Simulation summary

Sr8InAl2 in Immm; r2SCAN; volume 39.0 Å3/atom
K2Hg2IrO6 in C2/m; r2SCAN; m_e* (⊥ ab) 7.8 m_0; electron effective mass along b 14 m_0; conduction-band effective mass along a 33 m_0